- W2VSe6 (Cm): r2SCAN+D3(BJ) W–neighbour distance averaged over the 6 closest atoms 2.526 Å
- HfWO5 (Pm): r²SCAN W–neighbour distance averaged over the 6 closest atoms 1.949 Å
- WReS2Te2 (Cm): r2SCAN+D3(BJ) W–neighbour distance averaged over the 6 closest atoms 2.504 Å
- Mn3WFe2B4 (Amm2): GGA-PBEsol W–neighbour distance averaged over the 6 closest atoms 2.284 Å
- TaMo2WS8 (Imm2): r2SCAN+D3(BJ) W–neighbour distance averaged over the 6 closest atoms 2.410 Å
- MoW2Al3O12 (C2/m): r²SCAN W–neighbour distance averaged over the 6 closest atoms 1.952 Å, Mo–neighbour distance averaged over the 6 closest atoms 2.026 Å